Simulation summary

Within r²SCAN, Cs$_{4}$NaSnWO$_{3}$F$_{9}$ in Pm, #6 is found to have a volume of 19.0 Å³/atom.
Ca$_{2}$HfO$_{4}$ in Pmc2$_{1}$, #26 (compare: mixture) was studied in RPBE, where its volume in RPBE equals 14.53 Å³ per atom and its formation energy in RPBE equals -3.016 eV per atom.